Calculated properties

α-cristobalite SiO2(101) with 4.9 single silanols per nm², band of the Si-O stretch of OH bonded to Si (mixed with the motion of the slab's own bonds; the lower in wavenumber of 2 such; one mode per cell) at the reacting site after the step O-H* + SiPh(OMe)3 → O-SiPh(OMe)2* + MeOH, 1.6 nm² cell
functional: r²SCAN+rVV10
remark: such values missed their lab check in r2SCAN+rVV10; the product may have lower forms
ν̃_harm: 955 cm^-1
harmonic wavenumber ν̃ of the deuterated analogue (D instead of H): 957 cm^-1

H-terminated Si(110) (apart from the reaction site), band of the Si-H stretch of SiH bonded to three Si (2 modes per cell) at the reacting site before the step SiH3* → SiH* + H2(g) (at two bonded surface atoms (Si-SiH3 and Si-H)), 1.3 nm² cell
functional: r²SCAN+rVV10
harmonic freq. (intensity-weighted avg.): 2150 cm^-1
anharmonic frequency (Morse estimate): 2070 cm^-1
harmonic wavenumber ν̃ of the deuterated analogue (D instead of H): 1546 cm^-1